compound & space group & case & theory & wavenumber of the lowest-lying optical phonon at the Brillouin zone centre (negative if imaginary) [cm⁻¹] \\
\hline
rhombohedral gallium telluride (GaTe) & R-3m & uniaxially strained by -1.5% along [11-20] & rVV10 & 44.19 \\